{"compound": "3C-silicon carbide", "system": "cadmium replacing carbon (Cd_C), charge +1, 3 unpaired electrons, no free-carrier scattering, 1e20 defects/cm³, 300 K, relaxation-time approximation", "method": "HSE06 (partly with r2SCAN force constants) + T-matrix and Boltzmann transport", "remark": "the same calculation in r2SCAN missed its lab check on dopants that give free carriers; the defect's scattering is probably a little low; leaves out scattering by the defect's spin or reorientation; may not be converged in the phonon mesh; from a small supercell, whose images affect the defect strongly", "phonon frequency (below which 50% of the heat is carried) [THz]": 4.7, "phonon mean free path (below which 50% of the heat is carried) [nm]": 240}
{"compound": "monoclinic hafnia", "space_group": "No. 14", "system": "lithium interstitial (Liᵢ), charge +1, no free-carrier scattering, 1e20 defects/cm³, 300 K, relaxation-time approximation", "method": "r2SCAN + T-matrix and Boltzmann transport", "remark": "this method missed its lab check on dopants that give free carriers; the defect's scattering is probably a little low; the host's anharmonic force constants fit less well than usual", "phonon frequency (below which 50% of the heat is carried) [THz]": 2.2, "phonon mean free path (below which 50% of the heat is carried) [nm]": 42}
{"compound": "wurtzite beryllia", "space_group": "No. 186", "system": "hydrogen interstitial (Hᵢ), charge -1, no free-carrier scattering, 1e20 defects/cm³, 300 K, relaxation-time approximation", "method": "r2SCAN + T-matrix and Boltzmann transport", "remark": "this method missed its lab check on dopants that give free carriers; the defect's scattering is probably a little low", "phonon frequency (below which 50% of the heat is carried) [THz]": 7.2, "phonon mean free path (below which 50% of the heat is carried) [nm]": 71}
{"compound": "zinc blende boron phosphide", "system": "tungsten replacing boron (W_B), charge +1, 2 unpaired electrons, no free-carrier scattering, 1e20 defects/cm³, 300 K, relaxation-time approximation", "method": "r2SCAN + T-matrix and Boltzmann transport", "remark": "this method missed its lab check on dopants that give free carriers; leaves out scattering by the defect's spin or reorientation", "phonon frequency (below which 50% of the heat is carried) [THz]": 6.2, "phonon mean free path (below which 50% of the heat is carried) [nm]": 71}
{"compound": "magnesia", "system": "aluminum replacing magnesium (Al_Mg), charge +1, no free-carrier scattering, 1e20 defects/cm³, 300 K, relaxation-time approximation", "method": "PBEsol (partly with r2SCAN force constants) + T-matrix and Boltzmann transport", "remark": "the same calculation in r2SCAN missed its lab check on dopants that give free carriers; the defect's scattering is probably a little low", "phonon frequency (below which 50% of the heat is carried) [THz]": 6.1, "phonon mean free path (below which 50% of the heat is carried) [nm]": 36}
{"compound": "gallium(III) arsenide", "system": "cobalt replacing gallium (Co_Ga), charge -1, 3 unpaired electrons, no free-carrier scattering, 1e20 defects/cm³, 300 K, relaxation-time approximation", "method": "HSE06 (partly with r2SCAN force constants) + T-matrix and Boltzmann transport", "remark": "the same calculation in r2SCAN missed its lab check on dopants that give free carriers; the defect's scattering is probably a little low; leaves out scattering by the defect's spin or reorientation; the change in the bonds probably reaches beyond the atoms calculated", "phonon frequency (below which 50% of the heat is carried) [THz]": 1.8, "phonon mean free path (below which 50% of the heat is carried) [nm]": 180}
{"compound": "gallium(III) nitride", "system": "antimony replacing gallium (Sb_Ga), charge +2, no free-carrier scattering, 1e20 defects/cm³, 300 K, relaxation-time approximation", "method": "HSE06 (partly with r2SCAN force constants) + T-matrix and Boltzmann transport", "remark": "the same calculation in r2SCAN missed its lab check on dopants that give free carriers; the defect's scattering is probably a little low", "phonon frequency (below which 50% of the heat is carried) [THz]": 2.3, "phonon mean free path (below which 50% of the heat is carried) [nm]": 780}
{"compound": "aluminum arsenide", "system": "germanium replacing aluminum (Ge_Al), charge +1, no free-carrier scattering, 1e20 defects/cm³, 300 K, relaxation-time approximation", "method": "HSE06 (partly with r2SCAN force constants) + T-matrix and Boltzmann transport", "remark": "the same calculation in r2SCAN missed its lab check on dopants that give free carriers; the defect's scattering is probably a little low", "phonon frequency (below which 50% of the heat is carried) [THz]": 2.1, "phonon mean free path (below which 50% of the heat is carried) [nm]": 250}
{"compound": "cubic diamond (carbon)", "system": "substitutional palladium impurity (Pd_C), charge +1, 1 unpaired electron, no free-carrier scattering, 1e20 defects/cm³, 300 K, relaxation-time approximation", "method": "r2SCAN + T-matrix and Boltzmann transport", "remark": "this method missed its lab check on dopants that give free carriers; leaves out scattering by the defect's spin or reorientation; rough, as its spin state depends on the k-points", "phonon frequency (below which 50% of the heat is carried) [THz]": 13, "phonon mean free path (below which 50% of the heat is carried) [nm]": 110}
{"compound": "alpha-aluminum oxide", "system": "carbon replacing oxygen (C_O), charge +4, C relaxed off the site, like an interstitial beside a vacancy, no free-carrier scattering, 1e20 defects/cm³, 300 K, relaxation-time approximation", "method": "PBEsol (partly with r2SCAN force constants) + T-matrix and Boltzmann transport", "remark": "the same calculation in r2SCAN missed its lab check on dopants that give free carriers; the defect's scattering is probably a little low", "phonon frequency (below which 50% of the heat is carried) [THz]": 3.5, "phonon mean free path (below which 50% of the heat is carried) [nm]": 72}
{"compound": "beta-Si3N4", "space_group": "P63/m", "system": "P on N's site, 6h N site, neutral, P relaxed off the site, 1e20 defects/cm³, 300 K, relaxation-time approximation", "method": "HSE06 (partly with r2SCAN force constants) + T-matrix and Boltzmann transport", "remark": "the same calculation in r2SCAN missed its lab check; may not be converged in the phonon mesh; this method makes the pure crystal's conductivity far too high", "phonon frequency (below which 50% of the heat is carried) [THz]": 3.2, "phonon mean free path (below which 50% of the heat is carried) [nm]": 350}
{"compound": "indium gallium zinc oxide", "space_group": "No. 160", "system": "vanadium replacing indium, ordered model, charge +2, no free-carrier scattering, 1e20 defects/cm³, 300 K, relaxation-time approximation", "method": "PBEsol (partly with r2SCAN force constants) + T-matrix and Boltzmann transport", "remark": "the same calculation in r2SCAN missed its lab check on dopants that give free carriers; the defect's scattering is probably a little low; the change in the bonds probably reaches beyond the atoms calculated; the real, disordered material conducts heat much less well", "phonon frequency (below which 50% of the heat is carried) [THz]": 1.3, "phonon mean free path (below which 50% of the heat is carried) [nm]": 260}
{"compound": "cubic indium(III) oxide", "system": "nickel replacing indium (Ni_In), S6-symmetric In site, charge +1, no free-carrier scattering, 1e20 defects/cm³, 300 K, relaxation-time approximation", "method": "PBEsol (partly with r2SCAN force constants) + T-matrix and Boltzmann transport", "remark": "the same calculation in r2SCAN missed its lab check on dopants that give free carriers; the defect's scattering is probably a little low; the change in the bonds probably reaches beyond the atoms calculated", "phonon frequency (below which 50% of the heat is carried) [THz]": 1.5, "phonon mean free path (below which 50% of the heat is carried) [nm]": 120}
{"compound": "cubic boron nitride", "system": "carbon interstitial (Cᵢ), charge +1, 1 unpaired electron, no free-carrier scattering, 1e20 defects/cm³, 300 K, relaxation-time approximation", "method": "HSE06 (partly with r2SCAN force constants) + T-matrix and Boltzmann transport", "remark": "the same calculation in r2SCAN missed its lab check on dopants that give free carriers; the defect's scattering is probably a little low; leaves out scattering by the defect's spin or reorientation; from a small supercell, whose images affect the defect strongly", "phonon frequency (below which 50% of the heat is carried) [THz]": 6.1, "phonon mean free path (below which 50% of the heat is carried) [nm]": 530}
{"compound": "aluminum nitride", "system": "oxygen replacing nitrogen (O_N), charge +1, no free-carrier scattering, 1e20 defects/cm³, 300 K, relaxation-time approximation", "method": "HSE06 (partly with r2SCAN force constants) + T-matrix and Boltzmann transport", "remark": "the same calculation in r2SCAN missed its lab check on dopants that give free carriers; the defect's scattering is probably a little low", "phonon frequency (below which 50% of the heat is carried) [THz]": 4.7, "phonon mean free path (below which 50% of the heat is carried) [nm]": 360}
{"compound": "zinc blende Ge₀.₅Si₀.₅", "system": "boron replacing silicon (B_Si), ordered model, charge -1, no free-carrier scattering, 1e20 defects/cm³, 300 K, relaxation-time approximation", "method": "HSE06 (partly with r2SCAN force constants) + T-matrix and Boltzmann transport", "remark": "the same calculation in r2SCAN missed its lab check on dopants that give free carriers; the real, disordered material conducts heat much less well", "phonon frequency (below which 50% of the heat is carried) [THz]": 1.9, "phonon mean free path (below which 50% of the heat is carried) [nm]": 1100}
{"compound": "monoclinic ZrO2", "space_group": "P21/c", "system": "C on Zr's site, neutral, C relaxed off the site, like an interstitial beside a vacancy, 1e20 defects/cm³, 300 K, relaxation-time approximation", "method": "r2SCAN + T-matrix and Boltzmann transport", "remark": "this method missed its lab check; the host's anharmonic force constants fit less well than usual", "phonon frequency (below which 50% of the heat is carried) [THz]": 2.6, "phonon mean free path (below which 50% of the heat is carried) [nm]": 20}
{"compound": "cubic boron arsenide", "system": "hydrogen replacing arsenic (H_As), charge -1, 1 unpaired electron, H relaxed off the site, no free-carrier scattering, 1e20 defects/cm³, 300 K, relaxation-time approximation", "method": "HSE06 (partly with r2SCAN force constants) + T-matrix and Boltzmann transport", "remark": "the same calculation in r2SCAN missed its lab check on dopants that give free carriers; leaves out scattering by the defect's spin or reorientation", "phonon frequency (below which 50% of the heat is carried) [THz]": 1.9, "phonon mean free path (below which 50% of the heat is carried) [nm]": 550}
{"compound": "germanium", "system": "300 K, relaxation-time approximation", "method": "HSE06 (partly with r2SCAN force constants) + Boltzmann transport (3- and 4-phonon and isotope scattering)", "phonon frequency (below which 10% of the heat is carried) [THz]": 0.47, "phonon frequency (below which 50% of the heat is carried) [THz]": 1.6, "phonon frequency (below which 90% of the heat is carried) [THz]": 4.1}
{"compound": "indium(III) phosphide", "system": "oxygen interstitial (Oᵢ), neutral, 1e20 defects/cm³, 300 K, relaxation-time approximation", "method": "HSE06 (partly with r2SCAN force constants) + T-matrix and Boltzmann transport", "remark": "the same calculation in r2SCAN missed its lab check; rough, as an atom is too loosely held to be harmonic", "phonon frequency (below which 50% of the heat is carried) [THz]": 1.3, "phonon mean free path (below which 50% of the heat is carried) [nm]": 240}
{"compound": "corundum-type gallium(III) oxide", "system": "gallium monovacancy (V_Ga), charge -3, no free-carrier scattering, 1e20 defects/cm³, 300 K, relaxation-time approximation", "method": "PBEsol (partly with r2SCAN force constants) + T-matrix and Boltzmann transport", "remark": "the same calculation in r2SCAN missed its lab check on dopants that give free carriers; the defect's scattering is probably a little low; the change in the bonds probably reaches beyond the atoms calculated; a lower structure may have been missed; this charge state may not be the stable one", "phonon frequency (below which 50% of the heat is carried) [THz]": 2.2, "phonon mean free path (below which 50% of the heat is carried) [nm]": 63}
{"compound": "wurtzite InN", "space_group": "P63mc", "system": "O on N's site, charge +1, no free-carrier scattering, 1e20 defects/cm³, 300 K, relaxation-time approximation", "method": "HSE06 (partly with r2SCAN force constants) + T-matrix and Boltzmann transport", "remark": "the same calculation in r2SCAN missed its lab check on dopants that give free carriers; the defect's scattering is probably a little low", "phonon frequency (below which 50% of the heat is carried) [THz]": 2.2, "phonon mean free path (below which 50% of the heat is carried) [nm]": 260}
{"compound": "cubic aluminium phosphide", "system": "germanium replacing aluminum (Ge_Al), charge +1, no free-carrier scattering, 1e20 defects/cm³, 300 K, relaxation-time approximation", "method": "PBEsol (partly with r2SCAN force constants) + T-matrix and Boltzmann transport", "remark": "the same calculation in r2SCAN missed its lab check on dopants that give free carriers; the defect's scattering is probably a little low", "phonon frequency (below which 50% of the heat is carried) [THz]": 2.3, "phonon mean free path (below which 50% of the heat is carried) [nm]": 230}